CaEu4F10 (space group Immm) was studied in r2SCAN, where its effective mass of electrons along the crystallographic a axis equals 0.52 mₑ, its electron effective mass along b equals 0.53 mₑ and its electron mass parallel to the c-axis equals 0.55 mₑ. triclinic CuCoV4O12 (space group P1, No. 1) was studied in r²SCAN+U, where its conduction-band effective mass at 5° to the b direction equals 9.4 mₑ and its electron effective mass m_e* at 9° from a equals 20 mₑ. trigonal LiMgAlH6 (space group P321, No. 150) was studied in r2SCAN, where its in-plane electron effective mass m*_ab equals 0.56 mₑ and its electron mass parallel to the c-axis equals 0.28 mₑ. Within r²SCAN+rVV10, monoclinic Hg3PaSe2F6 (space group C2/m, No. 12) is found to have an electron effective mass m_e* at 4° from the (001) normal of 3.1 mₑ, an electron effective mass m_e* at 4° from a of 23 mₑ and an electron effective mass along b of 27 mₑ. orthorhombic Cs7Au5O2 (space group Immm, No. 71) was studied in r2SCAN, where its electron effective mass along b equals 0.34 mₑ, its effective mass of electrons along the crystallographic a axis equals 0.45 mₑ and its electron mass parallel to the c-axis equals 0.59 mₑ. monoclinic Li2Cu2NpSe4 (space group C2/m, No. 12) was studied in r2SCAN, where its electron effective mass along b equals 2.9 mₑ and its electron effective mass m_e* at 2° from a equals 9.9 mₑ. Within r²SCAN+rVV10, rhombohedral K4Tb3TmSe8 (space group R-3m, No. 166) is found to have an in-plane electron effective mass m*_ab of 0.51 mₑ and an electron mass parallel to the c-axis of 0.76 mₑ. Within r2SCAN, orthorhombic Y2Cu2O5 (space group Pnma, No. 62) is found to have an effective mass of electrons along the crystallographic a axis of 3.9 mₑ, an electron mass parallel to the c-axis of 8.8 mₑ and an electron effective mass along b of 9.0 mₑ. tetragonal ZrP2S6 (space group P42/m, No. 84) was studied in r2SCAN, where its in-plane electron effective mass m*_ab equals 0.90 mₑ and its electron mass parallel to the c-axis equals 0.96 mₑ. Ga2VCl8 (space group C2/c) was studied in r²SCAN+U+rVV10, where its effective mass of electrons at an angle of 13° to the crystallographic c axis equals 0.50 mₑ, its electron effective mass along b equals 0.59 mₑ and its m_n* at 13° to the bc-plane normal equals 1.1 mₑ. orthorhombic Cs2NiMoSe4 (space group Fddd, No. 70) was studied in r²SCAN+rVV10, where its effective mass of electrons along the crystallographic a axis equals 1.7 mₑ, its electron effective mass along b equals 3.4 mₑ and its electron mass parallel to the c-axis equals 4.7 mₑ. Within r²SCAN+rVV10, trigonal Bi4SiTe7 (space group P-3m1, No. 164) is found to have an in-plane electron effective mass m*_ab of 0.26 mₑ and an electron mass parallel to the c-axis of 1.2 mₑ. Within r2SCAN, orthorhombic BaPbGeO4 (space group P212121, No. 19) is found to have an effective mass of electrons along the crystallographic a axis of 0.96 mₑ, an electron effective mass along b of 2.9 mₑ and an electron mass parallel to the c-axis of 3.8 mₑ. tetragonal Sr2FeO3Cl (space group P4/nmm, No. 129) was studied in r²SCAN+U, where its in-plane electron effective mass m*_ab equals 20 mₑ. Within r²SCAN+rVV10, monoclinic Cs2Cu2AuI6 (space group C2/m, No. 12) is found to have an electron effective mass along b of 0.25 mₑ, an electron effective mass m_e* at 17° from the (001) normal of 8.5 mₑ and an electron effective mass m_e* at 17° from a of 39 mₑ. trigonal Li4InBr5 (space group P3m1, No. 156) was studied in r²SCAN+rVV10, where its in-plane electron effective mass m*_ab equals 0.66 mₑ. Within r²SCAN+rVV10, orthorhombic NaIn2I3 (space group Immm, No. 71) is found to have an electron mass parallel to the c-axis of 0.33 mₑ, an electron effective mass along b of 0.45 mₑ and an effective mass of electrons along the crystallographic a axis of 0.51 mₑ. Within r²SCAN+rVV10, rhombohedral Sr2AgP (space group R-3m, No. 166) is found to have an in-plane electron effective mass m*_ab of 0.27 mₑ and an electron mass parallel to the c-axis of 0.34 mₑ. Within r²SCAN+U, VO(SeO3) (space group P21/c) is found to have an effective mass of electrons along the crystallographic a axis of 1.4 mₑ, an effective mass of electrons along the ab-plane normal of 4.1 mₑ and an electron effective mass along b of 6.0 mₑ. Within r2SCAN, rhombohedral Cs4PbMg3F12 (space group R-3m, No. 166) is found to have an in-plane electron effective mass m*_ab of 0.82 mₑ and an electron mass parallel to the c-axis of 3.4 mₑ. Within r2SCAN, tetragonal NaMgAlH6 (space group P42nm, No. 102) is found to have an in-plane electron effective mass m*_ab of 0.41 mₑ and an electron mass parallel to the c-axis of 0.40 mₑ. Within r²SCAN+rVV10, hexagonal Hg3AsSe4I (space group P63mc, No. 186) is found to have an in-plane electron effective mass m*_ab of 0.19 mₑ and an electron mass parallel to the c-axis of 0.61 mₑ. triclinic C9H10NO9Tb (space group P-1, No. 2) was studied in r²SCAN+rVV10, where its electron effective mass at 14° from [101] equals 12 mₑ, its m_e* at 5° from the (010) plane normal equals 27 mₑ and its electron effective mass m_e* at 16° from a equals 49 mₑ. Within r²SCAN+U, monoclinic RaSrCrAmO6 (space group C2/c, No. 15) is found to have an effective mass of electrons along the crystallographic a axis of 1.8 mₑ, an electron effective mass along b of 2.0 mₑ and an electron mass parallel to the c-axis of 4.9 mₑ. Within r2SCAN, hexagonal Nd3MnGaS7 (space group P63, No. 173) is found to have an in-plane electron effective mass m*_ab of 5.4 mₑ and an electron mass parallel to the c-axis of 1.3 mₑ. Within r²SCAN+U, monoclinic CaBiFeO5 (space group P21/c, No. 14) is found to have an electron effective mass along b of 0.51 mₑ, an electron effective mass at 7° from [10−1] of 0.82 mₑ and a m_n* at 22° to the bc-plane normal of 1.0 mₑ. BaSr2CuF8 (space group P-1) was studied in r2SCAN, where its electron effective mass at 6° from [1−10] equals 27 mₑ and its electron effective mass m_e* at 9° from the (001) normal equals 45 mₑ. Within r2SCAN, monoclinic LiCuV4O12 (space group C2, No. 5) is found to have an electron effective mass along b of 3.4 mₑ, an electron effective mass m_e* at 3° from a of 8.6 mₑ and an electron effective mass m_e* at 3° from the (001) normal of 12 mₑ. Within r2SCAN, orthorhombic TlLa3O6 (space group Cmc21, No. 36) is found to have an electron mass parallel to the c-axis of 0.58 mₑ, an electron effective mass along b of 0.80 mₑ and an effective mass of electrons along the crystallographic a axis of 0.92 mₑ. tetragonal Rb2SnBr2Cl4 (space group I4/mmm, No. 139) was studied in r²SCAN+rVV10, where its in-plane electron effective mass m*_ab equals 0.49 mₑ and its electron mass parallel to the c-axis equals 0.37 mₑ. Within r²SCAN+rVV10, trigonal CsCaNdBr6 (space group P-31c, No. 163) is found to have an in-plane electron effective mass m*_ab of 8.3 mₑ and an electron mass parallel to the c-axis of 10 mₑ. Within r2SCAN, triclinic Eu3BiO7 (space group P-1, No. 2) is found to have an electron effective mass at 11° from [101] of 14 mₑ, an electron effective mass at 27° from [1−1−1] of 19 mₑ and a conduction-band effective mass at 15° to the b direction of 23 mₑ.